DFT results

formula	system	theory	remark	initial-state shift in the 2p binding energy of one silicon atom caused by the defect centered 3.4 Å away [eV]	initial-state shift in the 2p binding energy of one silicon atom caused by the defect centered 3.6 Å away [eV]	initial-state contribution to the defect-induced Si 2p binding-energy shift ΔEB, averaged over 2 atoms 3.8 Å from the defect center (algebraically lower of 2 distinct shifts at that distance) [eV]	defect-induced ΔEB(Si 2p) (initial state, one atom 3.8 Å from the defect center, higher of 2 distinct values there) [eV]	initial-state shift in the 1s binding energy of one oxygen atom caused by the defect centered 3.8 Å away [eV]	mean initial-state O 1s core-electron binding energy shift (ΔCEBE) induced by the defect on 2 atoms lying 3.9 Å from its centre [eV]
SiO2/Si(001) (model 3)	Si dangling bond (backed by two Si and one O) (charge +1; 1.0 Å into the Si from the interface; nearest its centre are Si at 0.0 Å, O at 1.6 Å and Si at 2.3 Å) in a stack	PBEsol on HSE06 geometries	atoms' shifts narrowly missed their lab check; one small model of the interface	0.45	0.52	0.33	0.44	0.52	0.34